DFT-r2SCAN run on GaN:Y (P6_3mc, N_Y = 6.1×10²⁰ cm⁻³, substitutional on 1.39% of the Ga sublattice), without spin-orbit coupling, periodic arrangement of neutral dopant atoms, undoped bulk r2SCAN cell dimensions (remark: not checked against measurements) finished: band velocity relative to the undoped band's (corrected for the array's band folding, conduction band, at the level that one electron per dopant would reach) = 1, spectral weight kept by the unfolded band (conduction band, at the level that one electron per dopant would reach) = 98 %, share of the band on Y (conduction band, at the level that one electron per dopant would reach) = 0.5 %, share of the band on the replaced atom before doping (conduction band, at the level that one electron per dopant would reach) = 0.5 %
HSE06 on r2SCAN geometries run on InN:Se (P6_3mc, N_Se = 8.9×10²⁰ cm⁻³, substitutional on 2.78% of the N sublattice), without spin-orbit coupling, periodic arrangement of neutral dopant atoms, undoped bulk r2SCAN cell dimensions (remark: not checked against measurements) finished: band velocity relative to the undoped band's (corrected for the array's band folding, at the Fermi surface) = 1.01, spectral weight kept by the unfolded band (at the Fermi surface) = 97 %, share of the band on Se (at the Fermi surface) = 1.1 %, share of the band on the replaced atom before doping (at the Fermi surface) = 1.7 %
LAK on r2SCAN geometries run on Si3Ge (P-4m2) with Be on 6.25% of the Ge sites (7.5×10²⁰ cm⁻³), ordered alloy, periodic array of neutral dopants, at the undoped r2SCAN lattice, no spin-orbit coupling (remark: not checked against measurements) finished: band velocity relative to the undoped band's (corrected for the array's band folding, at the Fermi surface) = 0.98, spectral weight kept by the unfolded band (at the Fermi surface) = 81 %, share of the band on Be (at the Fermi surface) = 6.0 %, share of the band on the replaced atom before doping (at the Fermi surface) = 2.1 %
TASK on r2SCAN+rVV10 geometries run on 2H-WSe2 (P63/mmc) with Te on 1% of the Se sites (3.2×10²⁰ cm⁻³), bulk layered crystal, periodic array of neutral dopants, at the undoped r2SCAN+rVV10 lattice, no spin-orbit coupling (remark: not checked against measurements) finished: band velocity relative to the undoped band's (corrected for the array's band folding, conduction band, at the level that one electron per dopant would reach) = 1.01, spectral weight kept by the unfolded band (conduction band, at the level that one electron per dopant would reach) = 99 %, share of the band on Te (conduction band, at the level that one electron per dopant would reach) = 0.6 %, share of the band on the replaced atom before doping (conduction band, at the level that one electron per dopant would reach) = 0.4 %
HSE06 on r2SCAN geometries run on C_P-doped InAlP2 (P-4m2) at 6.25% site fraction, 1.4×10²¹ C/cm³, ordered alloy, periodic dopants in charge state q = 0, undoped lattice parameters from r2SCAN, w/o SOC (remark: not checked against measurements) finished: band velocity relative to the undoped band's (corrected for the array's band folding, at the Fermi surface) = 0.98, spectral weight kept by the unfolded band (at the Fermi surface) = 97 %, share of the band on C (at the Fermi surface) = 4.4 %, share of the band on the replaced atom before doping (at the Fermi surface) = 4.8 %
DFT-r2SCAN run on GaP (F-43m) with Se on 6.25% of the P sites (1.5×10²¹ cm⁻³), periodic array of neutral dopants, at the undoped r2SCAN lattice, no spin-orbit coupling (remark: not checked against measurements) finished: band velocity relative to the undoped band's (corrected for the array's band folding, at the Fermi surface) = 1, spectral weight kept by the unfolded band (at the Fermi surface) = 91 %, share of the band on Se (at the Fermi surface) = 4.1 %, share of the band on the replaced atom before doping (at the Fermi surface) = 2.5 %
LAK on r2SCAN+rVV10 geometries run on 2H-phase MoSe2 (P63/mmc) with 1% Sb-for-Se substitution (dopant concentration 3.2×10²⁰ cm⁻³), layered bulk crystal, periodic neutral dopants, pristine r2SCAN+rVV10 cell, no SOC (remark: not checked against measurements) finished: band velocity relative to the undoped band's (corrected for the array's band folding, at the Fermi surface) = 0.91, spectral weight kept by the unfolded band (at the Fermi surface) = 83 %, share of the band on Sb (at the Fermi surface) = 4.8 %, share of the band on the replaced atom before doping (at the Fermi surface) = 0.3 %
LAK on r2SCAN+rVV10 geometries run on 2H-WS2 (P63/mmc) containing 2.3×10²¹ cm⁻³ substitutional Te_S defects (6.25% of S sites), layered bulk crystal, periodic neutral dopants, pristine r2SCAN+rVV10 cell, no SOC (remark: not checked against measurements) finished: band velocity relative to the undoped band's (corrected for the array's band folding, conduction band, at the level that one electron per dopant would reach) = 1.12, spectral weight kept by the unfolded band (conduction band, at the level that one electron per dopant would reach) = 92 %, share of the band on Te (conduction band, at the level that one electron per dopant would reach) = 2.8 %, share of the band on the replaced atom before doping (conduction band, at the level that one electron per dopant would reach) = 2.6 %